Computed values

Boltzmann equation in PET-MAD, on a structure that the potential relaxed and DFT didn't gives LiIrSe2 [R-3m] (temperature: 300) a MLIP-BTE average phonon linewidth normalized by frequency at 300 K of 17.41 %.
Boltzmann equation in PET-MAD, on a structure that the potential relaxed and DFT didn't gives Cs8ZnTl2In8 [P4/nnc] (temperature: 300) a MLIP-BTE average phonon linewidth normalized by frequency at 300 K of 10.16 %.
Boltzmann equation in PET-MAD, on a structure that the potential relaxed and DFT didn't predicts that Cs2TlCuSnTe4 [P212121] (temperature: 300) has a MLIP-BTE average phonon linewidth normalized by frequency at 300 K of 8.49 %.
Boltzmann equation in PET-MAD, on a structure that the potential relaxed and DFT didn't predicts that Cs2AgSbTe4 [P-1] (temperature: 300) has a MLIP-BTE average phonon linewidth normalized by frequency at 300 K of 10.33 %.
Boltzmann equation in PET-OMat, on a structure that the potential relaxed and DFT didn't gives LaPtSb [F-43m] (temperature: 300) a MLIP-BTE average phonon linewidth normalized by frequency at 300 K of 9.27 %.
Boltzmann equation in PET-MAD, on a structure that the potential relaxed and DFT didn't predicts that Zn2ZrMo4N8 [P2/m] (temperature: 300) has a MLIP-BTE average phonon linewidth normalized by frequency at 300 K of 0.76 %, a coherence fraction κ_C/κ_L at 300 K (MLIP, BTE) of 2.06 %, a MLIP-BTE ratio of four-phonon to total scattering for heat-conducting modes at T = 300 K of 8.9 % and a phonon mean free path at which the normalized cumulative κ_L reaches 0.5 (BTE with an MLFF, T = 300 K) of 20.3 nm.
Boltzmann equation in PET-MAD, on a structure that the potential relaxed and DFT didn't gives Sn3As3P [I-43m] (temperature: 300) a MLIP-BTE average phonon linewidth normalized by frequency at 300 K of 0.55 %, a MLIP-BTE ratio of four-phonon to total scattering for heat-conducting modes at T = 300 K of 11.8 % and a phonon mean free path at which the normalized cumulative κ_L reaches 0.5 (BTE with an MLFF, T = 300 K) of 168.3 nm.
Boltzmann equation in PET-MAD, on a structure that the potential relaxed and DFT didn't gives GaAlCl4 [Pnna] (temperature: 300) a MLIP-BTE average phonon linewidth normalized by frequency at 300 K of 23.30 %.
Boltzmann equation in PET-MAD, on a structure that the potential relaxed and DFT didn't gives germylpotassium [Pnma] (temperature: 300) a MLIP-BTE average phonon linewidth normalized by frequency at 300 K of 13.76 %.
Boltzmann equation in PET-OMat, on a structure that the potential relaxed and DFT didn't gives Lu3Ni2Sb3O14 [P21] (temperature: 300) a MLIP-BTE average phonon linewidth normalized by frequency at 300 K of 10.43 %.
Boltzmann equation in PET-MAD, on a structure that the potential relaxed and DFT didn't predicts that Tl2SnTe5 [I4/mcm] (temperature: 300) has a MLIP-BTE average phonon linewidth normalized by frequency at 300 K of 19.75 %.
Boltzmann equation in PET-OMat, on a structure that the potential relaxed and DFT didn't gives AgNpO4 [P21/c] (temperature: 300) a MLIP-BTE average phonon linewidth normalized by frequency at 300 K of 8.50 %.
Boltzmann equation in PET-OMat, on a structure that the potential relaxed and DFT didn't predicts that Mg2Ni3O6 [C2] (temperature: 300) has a MLIP-BTE average phonon linewidth normalized by frequency at 300 K of 2.39 %, a coherence fraction κ_C/κ_L at 300 K (MLIP, BTE) of 16.44 %, a MLIP-BTE ratio of four-phonon to total scattering for heat-conducting modes at T = 300 K of 3.8 % and a phonon mean free path at which the normalized cumulative κ_L reaches 0.5 (BTE with an MLFF, T = 300 K) of 16.2 nm.
Boltzmann equation in PET-MAD, on a structure that the potential relaxed and DFT didn't gives PbCuScSe3 [Pnma] (temperature: 300) a MLIP-BTE average phonon linewidth normalized by frequency at 300 K of 8.96 %.
Boltzmann equation in PET-OMat, on a structure that the potential relaxed and DFT didn't gives Pb2NiTeO6 [R3] (temperature: 300) a MLIP-BTE average phonon linewidth normalized by frequency at 300 K of 15.44 %.
Boltzmann equation in PET-MAD, on a structure that the potential relaxed and DFT didn't predicts that Cs2HgGe4Te8 [I-42m] (temperature: 300) has a MLIP-BTE average phonon linewidth normalized by frequency at 300 K of 24.88 %.
Boltzmann equation in PET-OMat, on a structure that the potential relaxed and DFT didn't predicts that Mg2MnAu3Sb3 [Imm2] (temperature: 300) has a MLIP-BTE average phonon linewidth normalized by frequency at 300 K of 2.87 %, a coherence fraction κ_C/κ_L at 300 K (MLIP, BTE) of 5.78 %, a MLIP-BTE ratio of four-phonon to total scattering for heat-conducting modes at T = 300 K of 21.7 % and a phonon mean free path at which the normalized cumulative κ_L reaches 0.5 (BTE with an MLFF, T = 300 K) of 34.5 nm.
Boltzmann equation in PET-OMat, on a structure that the potential relaxed and DFT didn't gives Cu3Mo2O9 [Pnma] (temperature: 300) a MLIP-BTE average phonon linewidth normalized by frequency at 300 K of 11.00 %.
Boltzmann equation in PET-MAD, on a structure that the potential relaxed and DFT didn't predicts that Cs2NaCuSiTe4 [P212121] (temperature: 300) has a MLIP-BTE average phonon linewidth normalized by frequency at 300 K of 25.37 %.
Boltzmann equation in PET-MAD, on a structure that the potential relaxed and DFT didn't predicts that Cu3ZrTeI5 [P31] (temperature: 300) has a MLIP-BTE average phonon linewidth normalized by frequency at 300 K of 39.97 %.
Boltzmann equation in PET-MAD, on a structure that the potential relaxed and DFT didn't predicts that Cu5InS4 [Pbca] (temperature: 300) has a MLIP-BTE average phonon linewidth normalized by frequency at 300 K of 15.38 %.
Boltzmann equation in PET-MAD, on a structure that the potential relaxed and DFT didn't gives Cs2HgSnTe2Se2 [C2/c] (temperature: 300) a MLIP-BTE average phonon linewidth normalized by frequency at 300 K of 30.76 %.
Boltzmann equation in PET-MAD, on a structure that the potential relaxed and DFT didn't predicts that yttrium oxide fluoride [P4/n] (temperature: 300) has a MLIP-BTE average phonon linewidth normalized by frequency at 300 K of 8.15 %.
Boltzmann equation in PET-MAD, on a structure that the potential relaxed and DFT didn't predicts that Rb2CdGeSe4 [Pca21] (temperature: 300) has a MLIP-BTE average phonon linewidth normalized by frequency at 300 K of 9.26 %.
Boltzmann equation in PET-OMat, on a structure that the potential relaxed and DFT didn't gives Fe2F5 [P-1] (temperature: 300) a MLIP-BTE average phonon linewidth normalized by frequency at 300 K of 5.17 %, a coherence fraction κ_C/κ_L at 300 K (MLIP, BTE) of 25.98 %, a MLIP-BTE ratio of four-phonon to total scattering for heat-conducting modes at T = 300 K of 17.5 % and a phonon mean free path at which the normalized cumulative κ_L reaches 0.5 (BTE with an MLFF, T = 300 K) of 4.8 nm.
Boltzmann equation in PET-MAD, on a structure that the potential relaxed and DFT didn't gives Cs3TaO6 [Cmc21] (temperature: 300) a MLIP-BTE average phonon linewidth normalized by frequency at 300 K of 25.94 %.
Boltzmann equation in PET-MAD, on a structure that the potential relaxed and DFT didn't predicts that Cs2BaSnTe4 [P212121] (temperature: 300) has a MLIP-BTE average phonon linewidth normalized by frequency at 300 K of 11.23 %.
Boltzmann equation in PET-MAD, on a structure that the potential relaxed and DFT didn't gives LiAuIn2Te4 [I-4] (temperature: 300) a MLIP-BTE average phonon linewidth normalized by frequency at 300 K of 27.41 %.
Boltzmann equation in PET-OMat, on a structure that the potential relaxed and DFT didn't predicts that Mg2NiO3 [P-3m1] (temperature: 300) has a MLIP-BTE average phonon linewidth normalized by frequency at 300 K of 1.16 %, a coherence fraction κ_C/κ_L at 300 K (MLIP, BTE) of 2.32 %, a MLIP-BTE ratio of four-phonon to total scattering for heat-conducting modes at T = 300 K of 7.3 % and a phonon mean free path at which the normalized cumulative κ_L reaches 0.5 (BTE with an MLFF, T = 300 K) of 21.4 nm.
Boltzmann equation in PET-OMat, on a structure that the potential relaxed and DFT didn't predicts that BiMnGaO5 [Pbam] (temperature: 300) has a MLIP-BTE average phonon linewidth normalized by frequency at 300 K of 2.68 %, a coherence fraction κ_C/κ_L at 300 K (MLIP, BTE) of 17.06 %, a MLIP-BTE ratio of four-phonon to total scattering for heat-conducting modes at T = 300 K of 7.5 % and a phonon mean free path at which the normalized cumulative κ_L reaches 0.5 (BTE with an MLFF, T = 300 K) of 26.0 nm.
Boltzmann equation in PET-MAD, on a structure that the potential relaxed and DFT didn't gives Rb3CuO2 [P41212] (temperature: 300) a MLIP-BTE average phonon linewidth normalized by frequency at 300 K of 19.70 %.
Boltzmann equation in PET-MAD, on a structure that the potential relaxed and DFT didn't predicts that Cs2InBi [I41cd] (temperature: 300) has a MLIP-BTE average phonon linewidth normalized by frequency at 300 K of 4.30 %.